{"formula": "Ba2NbVS6", "sg": "C2/m, monoclinic", "xc": "r²SCAN", "splitting between the top valence band and the next same-spin band [eV]": 0.04}